Calculated properties

compound  case  functional  remark  ΔE_TS relative to the clean surface (gas-phase reference for both) [eV]
the reaction MoCl5* → MoCl4* + Cl* on Mo(110) precovered with 3.6 C2H5 per nm²  1.12 nm² cell  RPBE//rev-vdW-DF2  the clean surface's value is doubtful; only an estimate, as no saddle converged; further bonds break past the saddle  1.40
the reaction RuCp2* → Ru(Cp)* + (Cp)* on Ru(0001) precovered with 7.5 NH per nm²  1.59 nm² cell  rev-vdW-DF2  this method missed its lab check on clean surfaces' barriers; the barrier may be too high, as the path starts above the reactants' lowest state; DFT didn't follow the whole path; it binds differently on the clean surface; the clean surface's value is doubtful  1.04
reaction SiCl* + H* → HCl* + Si* on Si-terminated tetragonal MoSi2(112) precovered with 14.5 O per nm²  slab cell with a surface area of 1.24 nm²  r2SCAN+rVV10//rev-vdW-DF2  the same calculation in rev-vdW-DF2 missed its lab check on clean surfaces' barriers; the layer has a lower arrangement that the search missed; the barrier may be too high, as the path starts above the reactants' lowest state; the surface itself rearranges; the layer rearranges into a higher form than its reference, and a lower one may exist; may include a further rebuilding of the surface  2.41
the reaction Ir(MeCp)(chd)* + O* → Ir(cyclo[CH2CHCHCHCHCH])(MeCp)* + OH* on Ir(111) precovered with 7.4 O per nm²  1.61 nm² cell, chd: 1,3-cyclohexadiene  RPBE//rev-vdW-DF2  the barrier may be too high, as the path starts above the reactants' lowest state; the clean surface's cell may differ in width  0.24